First-principles data

crystal, system, method, remark, result
glassy InGaZnO₄, "Ga atom (bonded to 4 O; 3.94 Å from the defect) at interstitial H (charge -1; as H on metal; nearest metals Ga at 1.8 Å, In at 2.0 Å, Ga at 2.9 Å, In at 2.9 Å and In at 3.0 Å)", HSE06 on r2SCAN geometries, such values missed their lab check; a learned potential made the glass; usually not the lowest form at this charge, ⁷¹Ga QCC (C_Q) -28.6 MHz
"hydroxylated α-cristobalite SiO₂(101) (single silanols, 4.9 OH/nm²)", "C atom (in C9H23HfN3; bonded to H, N and C) of the adsorbed product of the step O-Hf(NEtMe)3* + H → O-Hf(NEtMe)2(NMeCHMe)* + H2 (earlier: Hf(NEtMe)4 binds at O-H and loses NEtMe as HNEtMe), adsorbed at a surface density of 0.61 × 10¹⁴ per cm²", PBEsol ΔSCF on r2SCAN+rVV10 geometries, "its lab check passed, but had no case like this; the product may have lower forms; about the mean of a spin-split line", C 1s XPS peak position on a binding-energy scale zeroed at the adsorbate-free surface's vacuum level and calibrated with one measured line 289.89 eV